Calculated properties

- InZn2YMg [I-4m2]: DFT (PBEsol) bulk modulus 69 GPa
- K2NiCl4 [P4/mmm]: DFT (r2SCAN) bulk modulus 16 GPa
- BaCaAg2Sn2 [Imm2]: DFT (PBEsol) bulk modulus 49 GPa
- Pb2Tl2KCs [P4mm]: DFT (r2SCAN) bulk modulus 14 GPa